Calculated properties

When the reaction Mo(CH2CHCH2)Cp(CO)2* + O* → Mo(CH2CHCH2)(CO)2* + cyclo[CH(O)CHCHCHCH]* on Mo(321) precovered with 10.8 O per nm² (in-plane cell area 1.67 nm²) is calculated with rev-vdW-DF2 (remark: this method missed its lab check on clean surfaces' barriers; an adsorbed state may be short-lived; it may split as it lands; the barrier may be far too high, as the path may not begin at the reactant's lowest pose; only an estimate, as no saddle converged), the transition-state energy relative to the separately adsorbed reactants is 3.13 eV.

When the reaction Si-O + CH3OH → Si-OCH3 + H-O of one molecule with one Si-O bond in glassy Zn$_{2}$SiO$_{4}$ (at one 1.58 Å bond of the attacked SiO4 unit, selected for low transition-state energy, the leaving O bridging 1 Si and 1 Zn at an angle of 136°) is calculated with PBE0-D3(BJ) on r²SCAN+rVV10 geometries (remark: a learned potential made the glass; the attacked bond doesn't fully break; a higher saddle may lie on the way), the calculated zone-centre energy gap of the cell at the reaction's saddle point is 4.77 eV.

When an O atom (bonded to 2 In and 2 Ga; 3.24 Å from the defect) at interstitial H (charge -1; as H on metal; nearest metals Ga at 1.6 Å, Ga at 2.1 Å, In at 2.9 Å, Ga at 3.0 Å and Ga at 3.0 Å) in amorphous In-Ga oxide (In:Ga = 1:5) is calculated with DFT-r2SCAN (remark: such values missed their lab check; a learned potential made the glass; usually not the lowest form at this charge), the C_Q(¹⁷O) is 1.69 MHz and the quadrupolar asymmetry is 0.73.

We ran DFT-HSE06 on Sn on Ga's site next to Zn on Ga's site in β-Ga2O3 (C2/m) (charge +1, spin 1/2, on the Ga site with 4 O at a mean 1.84 Å and the Ga site with 6 O at a mean 2.00 Å, about Cs symmetry, nucleus: Ga with 6 O at 1.88 to 2.10 Å, 4.36 Å from the atom with the most spin, mean of 2 alike) (remark: the sign means little, as η is near 1) and found that its e²qQ/h for ⁶⁹Ga is 16.7 MHz and its η$_{EFG}$ is 0.96.

We ran DFT-HSE06 on a tin-on-selenium substitution in MgSe$_{8}$Zn$_{7}$ (F$\bar{4}$3m) (site 16e of an ordered alloy, 4 Zn neighbours, ⟨d⟩ = 2.47 Å) (remark: a further charge may be stable) and found that its highest thermodynamically stable charge state is 4 e.

When CH$_{3}$CH$_{2}$O adsorbed on Ru(0001) with a precoverage of 2.9 PF$_{3}$ nm⁻² (in-plane cell area 1.02 nm²) is calculated with rev-vdW-DF2, the net QTAIM charge on the adsorbate is -0.41 e, the change in surface work function after adsorption is -0.51 eV and the harmonic ν$_{max}$ of the adsorbate is 3021 1/cm.

We ran G0W0@ωB97X-D3(BJ)//ωB97X-D3(BJ) on gaseous C2Cl4 (name: tetrachloroethylene) and found that its electron binding energy of occupied level 7, numbered downward from the highest with degenerate levels taken together is 14.9 eV, its electron binding energy of occupied level 8, numbered downward from the highest with degenerate levels taken together is 15.4 eV, its electron binding energy of occupied level 9, numbered downward from the highest with degenerate levels taken together is 17.1 eV and its electron binding energy of occupied level 10, numbered downward from the highest with degenerate levels taken together is 18.7 eV.

When a surface O atom (bonded to Ga and Zn, and to Sn of the adsorbate; 0.7 Å below the adsorbate-free surface's top heavy atom) beside the adsorbed product of the step O-Sn(NMe2)3* + H2O → O-Sn(NMe2)2(OH)* + HNMe2 (earlier: Sn(NMe2)4 binds at O-H and loses NMe2 as HNMe2) on am-InGaZnO$_{4}$ with a surface OH concentration of 6.9 per nm² (surface concentration Γ = 0.86 nm⁻²) is calculated with r²SCAN ΔSCF on r²SCAN+rVV10 geometries (remark: its lab check passed, but had no case like this; one small patch, and a learned potential made the glass; the surface is metastable, as it has a lower form; the product may have lower forms), the O 1s binding energy (referenced to the vacuum level of the adsorbate-free surface, calibrated to one measured line) is 534.95 eV, the binding energy offset of the oxygen 1s photoemission peak from the substrate's own peak is 0.40 eV, the initial-state component of the O 1s binding energy shift with respect to the substrate line is 0.09 eV and the O 1s XPS shift due to final-state effects, measured from the substrate's own peak is 0.31 eV.

When an In atom (bonded to 4 O at 2.01 to 2.18 Å; 2.3 Å from the defect's centre; 1.1 Å into the amorphous In3GaZn2O8 from the interface) at an O vacancy (charge +2; 0.6 Å into the amorphous In3GaZn2O8 from the interface) in a stack of a-Al$_{2}$O$_{3}$ on a-In$_{3}$GaZn$_{2}$O$_{8}$ is calculated with DFT-HSE06 (remark: one small model of the interface; includes a wider rearrangement of the stack; atoms move off their sites), the IAO atomic charge of indium in the electronic ground state is 1.24 e.

We ran optB88-vdW//rev-vdW-DF2 on SiH$_{2}$Cl$_{2}$* → SiH$_{2}$Cl* + Cl* on Ni/Si-terminated NiSi(111) with 6.9 Cl/nm² preadsorbed (in-plane cell area 1.16 nm²) (remark: the same calculation in rev-vdW-DF2 missed its lab check on clean surfaces' barriers; the clean surface's value is doubtful; it binds differently on the clean surface) and found that its change in apparent activation energy relative to the clean surface, both measured from the gas phase is 1.02 eV.

We ran RPBE on r²SCAN geometries on an extra Zn atom in amorphous Ru80P20 (relaxed from the largest voids, mean over sites) (remark: not checked against measurements; a learned potential made the glass; some hops end in hardly any well) and found that its saddle-point solution energy of the lowest-barrier hop vs. bulk Zn is 1.72 eV.

When the reaction O-Al(OiPr)2* + H2O → O-Al(OH)(OiPr)* + iPrOH (co-reactant's ligand exchange; following O-H* + Al(OiPr)3 → O-Al(OiPr)2* + iPrOH; the grafted Al is bonded to one O and one OH of the surface) on α-cristobalite SiO2(101) with 4.9 single silanols per nm² (1.63 nm² cell) is calculated with HSE06-D3(BJ)//r²SCAN+rVV10, the calculated gap between the highest occupied and lowest unoccupied levels of the unreacted thin slab (surface states included) is 6.53 eV, the vacuum-aligned highest occupied eigenvalue of the initial slab is -7.59 eV, the slab LUMO energy relative to vacuum before the reaction step is -1.07 eV, the calculated transition-state bandgap of the thin slab with surface states included is 6.19 eV, the calculated HOMO–LUMO gap of the thin slab after reaction (including surface states, any gaseous by-product removed) is 6.44 eV and the highest occupied orbital energy E$_{HOMO}$ of the reacted slab (vacuum level at zero, any gaseous product desorbed) is -7.99 eV.

When the reactant-side complex on the gas-phase abstraction pathway from SiH$_{3}$N(CH$_{3}$)$_{2}$ + Br to SiH$_{3}$N(CH$_{2}$)(CH$_{3}$) + HBr (spin multiplicity 2) is calculated with ωB97M-V//ωB97X-D3(BJ) (remark: not checked against measurements), the H − H(separated reactants) at 298 K is -49.2 kJ/mol.

We ran r²SCAN+rVV10 on Hf$_{0.5}$Zr$_{0.5}$O$_{2}$ in space group Pca2₁ (No. 29) ((101) film with ε$_{xx}$ = ε$_{yy}$ = +2% in the film plane, one Hf$_{16}$Zr$_{16}$O$_{64}$ SQS supercell, homogeneous reversal, former spacer layers carrying the polarization afterwards and former polar layers acting as spacers) (remark: not checked against measurements; another path to the same state is lower) and found that its ferroelectric switching energy barrier is 82.2 meV per formula unit.

We ran binary-encounter-Bethe (BEB) theory on G0W0 levels//ωB97X-D3(BJ) on gaseous Si2Me6 (name: hexamethyldisilane) (remark: not checked against measurements) and found that its Maxwellian electron-impact ionization rate coefficient at T$_{e}$ = 2 eV is 7e-16 m³/s, its Maxwellian electron-impact ionization rate coefficient at T$_{e}$ = 3 eV is 5.7e-15 m³/s, its Maxwellian electron-impact ionization rate coefficient at T$_{e}$ = 5 eV is 3.8e-14 m³/s and its Maxwellian electron-impact ionization rate coefficient at T$_{e}$ = 10 eV is 2e-13 m³/s.

When a zirconium-on-aluminum substitution adjacent to an oxygen-on-nitrogen substitution in wurtzite AlN (P6$_{3}$mc) (charge -2, C1 symmetry, atom: the defect's O, with 3 Al and 1 Zr as neighbours) is calculated with HSE06 at r²SCAN's lattice, the highest local vibrational mode (LVM) frequency with only this atom allowed to move is 675 1/cm.

When V_O near the HfO$_{2}$/GaAs(001) interface (Ga-terminated GaAs) (3.5 Å into the amorphous HfO2 from interface 2, the lower cation-terminated (001) face of GaAs against HfO2, at a site bonded to 2 Hf) is calculated with DFT-HSE06 (remark: one site in one model), the net spin moment of the cell at charge +1 is 1 Bohr magnetons, the minimum Hf–Hf distance across the vacancy (q = +1) is 3.79 Å and the highest Hirshfeld atomic spin density, on Hf, q = +1 is 0.35 Bohr magnetons.

When a Ga atom (bonded to 5 O at 1.89 to 1.97 Å) in a-In–Ga–Zn–O with cation ratio In:Ga:Zn = 1:3:6 (non-defective cell, melt-quench realization 5) is calculated with HSE06 on r²SCAN geometries (remark: such values missed their lab check; a learned potential made the glass), the C_Q(⁷¹Ga) is -13.7 MHz.

When Sc on Si's site at the Si core of the basal 90° Shockley partial in CSi (P6$_{3}$mc) (4H polytype, Burgers vector 1/3⟨1-100⟩, line along ⟨11-20⟩, glide plane (0001), core structure: glide set, with the single-period reconstruction, one defect per 12.3 Å of line) is calculated with dielectric-dependent r²SCAN hybrid on r²SCAN geometries (remark: the same calculation in r2SCAN missed its lab check in Si; the clean core has a lower form, which was corrected for), the dislocation binding energy with the Fermi level at the middle of the band gap, positive if attractive, defect charge -1 in the bulk and 0 at the dislocation core is 1.35 eV.

We ran rev-vdW-DF2 on a 4-atom Bi cluster on bare β-Si3N4(0001) (unreacted with the surface) (remark: the same calculation in r2SCAN+rVV10 missed its lab check; the surface is metastable, as it has a lower form) and found that its heaped or upright minus flat-lying energy difference is -0.57 eV.

When the 13 non-hydroxyl O atoms (those within 4 Å of the defect) at interstitial H (charge +1; as a hydroxyl; nearest metals Ga at 2.4 Å, In at 2.6 Å, In at 2.7 Å, In at 2.9 Å and In at 3.1 Å) in amorphous ternary oxide containing indium and gallium in a mole ratio of 3 to 1 is calculated with DFT-r2SCAN (remark: not checked against measurements; a learned potential made the glass; without the cell's charged background, about 0.2 eV higher per unit of positive charge), the mean initial-state ΔE$_{B}$(O 1s) relative to the same atoms with no defect is 0.09 eV.

We ran PBEsol on HSE06 geometries on the copper interstitial adjacent to a scandium-on-hafnium substitution in m-HfO$_{2}$ (charge -1, spin 1/2, about C1 symmetry, nucleus: O with 4 Hf at 2.12 to 2.30 Å, 2.9 Å from the atom with the most spin) (remark: this charge is never the stable one) and found that its a$_{iso}$(¹⁷O) is -8.97 MHz, its ¹⁷O dipolar hyperfine coupling T (A∥ = a$_{iso}$ + 2T) is -6.79 MHz, its ¹⁷O nuclear quadrupole coupling e²Qq/h is -0.39 MHz and its site spin magnetisation (Voronoi-cell integration) is 0.061 electrons.

We ran r²SCAN+rVV10 + SOC on Si replacing one Sn atom in isolated 1L puckered SnSe (remark: one charge is never the lowest in HSE06 (negative U); an unsure charge correction; such values missed their lab check) and found that its transition level ε(2+/+) measured from the VBM is 0.19 eV, its transition level ε(2+/+) measured down from the CBM is 1.11 eV and its Fermi-level position of the +2/+1 charge-state transition, with the vacuum level as zero is -4.46 eV.

When [Cd(C$_{3}$H$_{3}$O$_{4}$)(H$_{2}$O)$_{5}$]⁺(aq) (octahedral, singlet, ligand bound by 1 carboxyl O, protonated at carboxyl O; ligand, in any protonation state: malonate) is calculated with ωB97M-V/SMD//B3LYP-D4 with no outer waters, the IAO partial charge of Cd is 1.59 e, the malonate ligand IAO charge is -0.82 e, the IAO charge per coordinated H2O (avg.) is 0.05 e and the net atomic charge of the most positive H from IAO population analysis is 0.432 e.

We ran r²SCAN+rVV10 on the etch step *ZrBr2 + HBr(g) → *ZrBr2-Br + H (on 1 O), where Br is shared with Zr (HBr splitting its H-Br bond; once the site has reacted with 2 HBr) on clean (001) face of ZrO$_{2}$ in the monoclinic phase (simulation cell of 1.07 nm²) (remark: not checked against measurements; a barrierless path may exist; the molecule first splits at other atoms; the product isn't quite the equation's; the saddle may be that of another motion; the surface is metastable, as it has a lower form) and found that its reverse activation barrier measured from an intermediate state is 0.32 eV.

We ran PBEsol ΔSCF on r²SCAN geometries on the hydrogen interstitial adjacent to a hafnium vacancy in hafnon (HfO$_{4}$Si) (charge -1, atom: Hf with 7 O at 1.97 to 2.22 Å, 3.6 Å from the defect) (remark: such values missed their lab check, which had only other elements; the frozen core may make Hf's shifts 10 to 20% too large) and found that its Hf 4f core-level shift (CLS) referenced to the ideal bulk crystal is -0.47 eV.

When beryllium diffusion via vacancies in CTi (Fm$\bar{3}$m) (occupying the C lattice site, associated with a missing C atom) is calculated with DFT-r2SCAN (remark: this method missed its lab check), the Q at fixed vacancy concentration is 1.97 eV.

When an O atom (neighbours Ga at 1.83 Å (which has 4 O), In at 2.05 Å (5 O), In at 2.14 Å (6 O)) in a-In–Ga–Zn–O with cation ratio In:Ga:Zn = 3:2:1 (no defects, quench #1, broadening = 1 eV, energy calibrated to expt. ZnO peak) is calculated with LAK with a full core hole on r²SCAN geometries (remark: such values missed their lab check; a learned potential made the glass), the O K-edge absorption threshold (taken at a cross-section of 0.25 Mb) is 531.83 eV, the intensity-weighted mean energy of the O K-edge absorption (528–548 eV) is 538.32 eV, the E$_{peak}$ (O K-edge XAS, peak 1 of 3) is 534.5 eV, the position of the 2nd of 3 oxygen K-edge absorption peaks is 536.3 eV and the oxygen K-edge NEXAFS peak position (3rd peak out of 3) is 541.9 eV.

When Mo on In's site in wurtzite InN (P63mc) (charge +3, no free-carrier scattering, 1e20 defects/cm³, averaged over directions) is calculated with PBEsol (partly with r²SCAN force constants) + T-matrix and Boltzmann transport (remark: the same calculation in r2SCAN missed its lab check on dopants that give free carriers; the defect's scattering is probably a little low; the change in the bonds probably reaches beyond the atoms calculated; from a small supercell, whose images affect the defect strongly; the host's gap nearly or wholly closes in this functional), the relative reduction in κ$_{ph}$ (300 K) is 55 % and the defect-induced thermal resistivity at 300 K is 11 m K/kW.

When the hydrogen interstitial adjacent to a hafnium-on-aluminum substitution in θ-Al$_{2}$O$_{3}$ (C2/m) (lowest-energy configuration for each charge state) is calculated with DD-r²SCAN (remark: not checked against measurements), the transition level ε(0/-) measured from the VBM is 7.39 eV, the dε(0/-1)/dP, referenced to the VBM is 9 meV/GPa and the pressure dependence of the (0/-1) level depth below E$_{C}$, d(E$_{C}$ − E$_{T}$)/dP is 36 meV/GPa.

When acetic acid adsorbed on GaN(10-10), with one F on each top Ga and one H on each top N (molecular adsorbate, areal density 1.01 nm⁻²) is calculated with r²SCAN+rVV10, the closest H···F hydrogen-bonding contact, adsorbate O-H as donor is 1.69 Å, the largest Δr(C–O) upon adsorption is -0.038 Å, the largest Δr(O–H) upon adsorption is 0.017 Å and the largest change in carbon-carbon bond length on adsorption is -0.007 Å.

When sphalerite-type GaN with Ca and Nb occupying 8.33% and 4.17% of the cation sublattice, respectively (zero stress, one Ga$_{42}$Ca$_{4}$Nb$_{2}$N$_{48}$ special quasirandom structure (SQS)) is calculated with r²SCAN+rVV10 (remark: not checked against measurements), the relative energy with respect to the wurtzite phase is 67.5 meV per formula unit.